| Crystal | Case | Functional | Remark | QTAIM charge of the reacting O atom at the transition state [e] | QTAIM charge of the reacting Mo atom at the transition state [e] | QTAIM charge of the reacting C atom at the transition state [e] |
|---|---|---|---|---|---|---|
| amorphous SiO2 with 4.1 OH per nm² | reaction [C11H19O2]* + Mo(CO)6 → [C11H19O2]Mo(CO)5* + CO at a full inhibitor layer of 2,2,6,6-tetramethyl-3,5-heptanedione (enol) (bound by Hthd + OH* → C11H19O2* + H2O; 1.4 per nm²), 1.45 nm² cell | r²SCAN+rVV10 | an unconfirmed saddle; one patch of a glass that a learned potential made; the reference layer relaxed to a lower form; the slab has a lower form | -1.20 | 1.47 | 1.15 |